Calculated properties

compound	symmetry	case	method	remark	result
Co1 Ge1 Sn1(110) surface	F-43m	18.7 Å slab	MACE-MPA-0 (machine-learned potential)	-	E_surf 0.95 J m⁻²
Pd4 Si2 Sr1(001) surface	P42/mnm	7.5 Å slab	PBEsol	-	DOS within ~0.2 eV of EF 0.472 states/eV per atom
Bi1 In3 Se6	P21/m	Pb_In center (site 2 of 3), 1 in every 12 substituted	r2SCAN	-	unit cell dimension a 11.30 Å; unit cell dimension b 4.090 Å; cell length c 13.37 Å; ⟨dNN⟩ (dopant site, 5-fold coordination) 2.902 Å; ΔV/V (per-atom volumes) 0.951 %
Pt1 S2 Sn1 Te2(010) surface	Imm2	7.8 Å slab	N12	-	ionization potential (IP) 4.84 eV
Au1 Cu2 Sn4(10-11) surface	R-3m	11.2 Å slab	HSE06	-	workfunction 4.25 eV
Co1 Mo4 Ta5	-	slab cut parallel to the (110) plane, thickness ≈ 9 Å, Pt substituted for the outermost Co	PBEsol	-	workfunction 4.77 eV
Ag3 Cu2 Sc1	Imm2	-	HSE06	-	DOS within ~0.4 eV of EF 0.434 states/eV per atom
Nb2CrMn	Fm-3m	(110) surface, 4.3 Å film	LDA	-	net magnetic moment μ 0.67 μB per atom
Ga19 P15 Sb6 Sn2	Cm	dopants close together	HSE06	-	calculated energy separation between the highest filled and lowest empty states 0.000 eV
Al2 N1 Sc6	Fm-3m	neutral Vac_Sc center, 36-atom supercell, elemental reference states	PBEsol	-	formation energy 2.15 eV
As2 Ga1 Ni7(100) surface	I4/mmm	3.6 Å slab	PBEsol	doubtful: the cells may differ in a second way, such as a distortion that only some of them made, so their differences needn't come from the stated change	E_surf 1.79 J m⁻²
Ba1 Si2 Zn2(100) surface	I4/mmm	4.4 Å slab	LDA	-	workfunction 3.32 eV